First-principles data

According to rev-vdW-DF2, N-terminated ε-TaN(10-11) with Ga in place of one N atom 0.8 Å below the surface (Ga shifts off the site during geometry optimization) has a height of the gallium atom over the uppermost atoms of the pristine surface of 0.61 Å, a shift of Ga from its lattice site of 1.55 Å, a distance from the gallium atom to its nearest nitrogen neighbor of 2.16 Å, a distance from the gallium atom to its nearest tantalum neighbor of 2.65 Å, a net Bader charge of Ga of -0.16 e and a maximal displacement magnitude among host atoms of 0.16 Å.